Simulation summary

r2SCAN predicts that the neutral V<sub>Co</sub> defect (next to 4 Co, 4 Ru and 4 W) in TiWRu<sub>3</sub>Co<sub>3</sub> (space group P4mm, tetragonal) (32-atom cell) has a mean outward shift of the defect site's first shell of neighbours of -0.014 Å and a largest shift of a host atom of 0.031 Å.
r2SCAN gives the neutral V<sub>W</sub> defect in WCr<sub>2</sub>PtN (space group P4/mmm, tetragonal) (40-atom cell) a mean outward shift of the defect site's first shell of neighbours of 0.002 Å and a largest shift of a host atom of 0.150 Å.